According to EV93, rhombohedral Ta2Sr3O8 in R-3m, rhombohedral has a calculated lowest direct band-gap energy E_dir of 4.994 eV.

At the PBEsol level, HfZrAg in I4mm shows a bulk modulus K of 119 GPa.

At the HSE06+BSE level, hexagonal BBr3 in P63/m, hexagonal (at 2 GPa) shows an electron–hole binding energy of the lowest direct excitonic state of 2.035 eV, a photon energy of the first optically allowed exciton resonance of 4.292 eV and a 589 nm refractive index with excitonic contributions included of 2.020.

According to PBEsol+SOC, tetragonal Al5Pt4Ir in P4/m, tetragonal (remark: doubtful) has a near-Fermi-level density of states (DOS, window half-width ≈ 0.2 eV) of 0.322 states/eV per atom.

According to AM05, tetragonal Pt2FeMn in I-4m2, tetragonal has a near-Fermi-level density of states (DOS, window half-width ≈ 0.2 eV) of 0.787 states/eV per atom, a ⟨vF⟩ of 2.933 10⁵ m/s, a spin polarization around the Fermi energy of 56.73 % and a maximum local spin moment of 3.281 μ_B.

At the r²SCAN level, monoclinic Au2Pt in C2/m, monoclinic (-2.4% uniaxial strain along [100]) shows a near-Fermi-level density of states (DOS, window half-width ≈ 0.2 eV) of 0.492 states/eV per atom and an axial stress under uniaxial loading (tensile positive) of -0.198 GPa.

At the PBEsol+DMFT level, monoclinic Fe4MgCaO6 in C2/m, monoclinic shows a largest long-lived d-shell local moment in the paramagnetic state of 3.857 μ_B and a largest instantaneous d-shell magnetic moment of 3.876 μ_B.

At the HISS level, rhombohedral In5N2PAs2 in R3m, rhombohedral shows a near-Fermi-level density of states (DOS, window half-width ≈ 0.2 eV) of 0.054 states/eV per atom.

According to RPA@r²SCAN, Ca2RhSi in Amm2 has an E_f of -0.50 eV atom⁻¹.

At the MACE-MPA-0 (machine-learned potential) level, monoclinic AgBO2 in C2/m, monoclinic shows a V/N of 13.4 Å3/atom.

According to r²SCAN, monoclinic Zr2HfC in C2/c, monoclinic has a calculated density of 8.183 g cm⁻³, an average distance from each atom to its closest neighbor of 2.275 Å, an a-axis length of 5.662 Å, a b-axis length of 9.937 Å, a c-axis lattice parameter of 5.663 Å and a lattice parameter β (conventional cell) of 108.2 degrees.

At the SCAN level, tetragonal Ag2Ba2SeTeH2 in P4mm, tetragonal shows a calculated energy gap of 1.84 eV.